{"compound": "bixbyite indium oxide", "system": "Co at the In position (Co(In)), charge -1, spin 3/2, on the In site with 6 O at a mean 2.19 Å, about C2 symmetry, nucleus: In with 6 O at 2.15 to 2.21 Å, 3.33 Å from the atom with the most spin, mean of 2 alike", "method": "r²SCAN on HSE06 geometries", "remark": "the isotropic part lacks core polarization", "isotropic hyperfine coupling constant a_iso for ¹¹⁵In [MHz]": -12.5, "¹¹⁵In dipolar hyperfine coupling T (A∥ = A_iso + 2T) [MHz]": 0.29}